Q: What does HSE06, on the structure from r²SCAN, of the electrons alone give for cubic Cs₃AlF₆?
A: The refractive index in HSE06 is 1.471 and the birefringence in HSE06 is 0.000.

Q: What does HSE06, on the structure from r²SCAN+rVV10, of the electrons alone, at long wavelengths give for Li2Si5O11 (C2)?
A: The refractive index in HSE06 is 1.477 and the birefringence in HSE06 is 0.023.

Q: What does HSE06, on the structure from r²SCAN, of the electrons alone, at long wavelengths give for LuPO₄ (P6₂22)?
A: The refractive index in HSE06 is 1.649 and the birefringence in HSE06 is 0.075.
Experiment gives LuPO4 (I41/amd) a refractive index of 1.855 (at 589 nm, along c).

Q: What does HSE06, on the structure from r²SCAN, of the electrons alone, at long wavelengths give for Li₂CaSiO₄ (I-42m)?
A: The refractive index in HSE06 is 1.679 and the birefringence in HSE06 is 0.019.